DFT results

| Compound | Space group | Case | Functional | Remark | Result |
|---|---|---|---|---|---|
| α-cristobalite SiO2(101) with 4.9 single Si-OH groups per nm² | - | reaction O-H* + SiMe3Cl → O-SiMe2Cl* + CH4 (first ligand exchange), surface cell area 1.63 nm² | HSE06-D3(BJ)//r2SCAN+rVV10 | not checked against measurements; other bonds change too | overall reaction energy, from separated reactants to separated products -1.54 eV; E_rxn with the gaseous product still adsorbed, relative to the separated reactants -1.67 eV; E_des of the gaseous product 0.13 eV |
| gaseous CHCOH | - | at 10 Pa with 100 Pa N2 as the bath gas | unimolecular rate theory on CCSD(T)//PBE0-D3(BJ) | the same calculation in ωB97M-V missed its lab check on main-group rates; faster routes may be missing | common logarithm of the upper bound to the total one-step unimolecular thermal decomposition rate in s⁻¹ at 100 °C -28.2; common logarithm of the upper bound to the total one-step unimolecular thermal decomposition rate in s⁻¹ at 200 °C -19.6; common logarithm of the upper bound to the total one-step unimolecular thermal decomposition rate in s⁻¹ at 300 °C -14.0; common logarithm of the upper bound to the total one-step unimolecular thermal decomposition rate in s⁻¹ at 400 °C -10.2 |
| gas-phase DEA reaction SnFI + e⁻ → SnF⁻ + I | - | - | ωB97M-V//ωB97X-D3(BJ) | not checked against measurements | thermodynamic threshold (T = 0 K) 1.63 eV |
| SrTiO3 (strontium titanate) | Pm-3m | cubic perovskite structure, in tension along [110], other stresses relaxed | r2SCAN meta-GGA | in r2SCAN the structure is unstable, or nearly so, even before it's strained; run without spin, though a magnetic state lies lower at the highest stress | d(Sr–O) of the most stretched bond at tensile strain ε = 0% 2.762 Å; d(Sr–O) of the most stretched bond at tensile strain ε = 1% 2.790 Å; d(Sr–O) of the most stretched bond at tensile strain ε = 2.5% 2.831 Å; d(Sr–O) of the most stretched bond at tensile strain ε = 5% 2.900 Å; d(Sr–O) of the most stretched bond at tensile strain ε = 7.5% 2.969 Å; d(Sr–O) of the most stretched bond at tensile strain ε = 10% 3.038 Å |
| BC adsorbate on Ru(0001) | - | - | optB88-vdW//rev-vdW-DF2 | the same calculation in rev-vdW-DF2 missed its lab check | ΔE_form with BH3, CH4 and H2 gases as the energy reference 0.26 eV |
| clean α-Al2O3(0001) surface | - | N atom (bonded to 2 N, and to Al of the surface) of intact adsorbed benzotriazole, coverage 0.73 × 10¹⁴ cm⁻² | HSE06 ΔSCF on r2SCAN+rVV10 geometries | not checked against measurements | core-level N 1s binding-energy shift (relative to N bonded to 2 N in gaseous benzotriazole) 0.13 eV |
| P at the Σ9 (114)[1-10] symmetric tilt grain boundary in fcc Ir | - | most stable site, one solute atom per 1.25 nm² | r2SCAN meta-GGA | - | smallest P-Ir spacing around the P solute 2.31 Å; P solute charge from Bader analysis 0.31 e; Voronoi volume V_V of solute P 13.9 Å3 |
| PtAl2 | Fm-3m | O migration by the interstitial mechanism, under 1 bar of O2, as if the solution stayed dilute and no compound formed | r2SCAN+rVV10 + harmonic transition-state theory on rescaled r2SCAN geometries and vibrations | not checked against measurements; a lower, broken-up form of the interstitial isn't counted; beyond the dilute limit, so only a formal value | common logarithm of the permeability coefficient in atoms per metre per second at 100 °C 38.5; common logarithm of the permeability coefficient in atoms per metre per second at 400 °C 29.4; common logarithm of the permeability coefficient in atoms per metre per second at 800 °C 25.2 |
| Sr4Ti3O10 member of the Ruddlesden-Popper homologous series | - | (001) film clamped to the lattice of SrMoO3, space group Aea2, the ideal Ruddlesden-Popper cell's axes a ≤ b | GGA-PBEsol | not checked against measurements; the cell is polar, so this may be a frozen ferroelectric's response | P_ion (formal charges) 16.0 μC/cm² |
| the reaction Ni(EtCp)2* → Ni(cyclo[C(CHCH3)CHCHCHCH])(EtCp)* + H* on Ni-terminated δ-Ni2Si(100) (axes b < a < c) | - | - | harmonic transition-state theory on RPBE//rev-vdW-DF2 | - | log10 of the forward rate coefficient in s⁻¹ at 200 °C 7.6; log10 of the forward rate coefficient in s⁻¹ at 300 °C 8.5; log10 of the forward rate coefficient in s⁻¹ at 400 °C 9.1; common logarithm of the rate constant of the back reaction in s⁻¹ per site, at 300 °C and unit coverages -2.5; reactive sticking coefficient at 300 °C (log10) -8.6 |
| Si at the grain boundary of a Σ7 (321)[-111] symmetric tilt bicrystal of fcc Rh | - | with 1.23 solute atoms per square nanometre | r2SCAN meta-GGA | this method missed its lab check | segregation energy at the most stable site, relative to the most stable site in bulk Rh (negative = bound) -0.86 eV |
| CH3F adsorbed on the bare (110) facet of W | - | intact molecule, surface coverage 0.88 nm^-2 | rev-vdW-DF2 | - | shortest interfacial F-W bond, adsorbate F to substrate W 2.42 Å |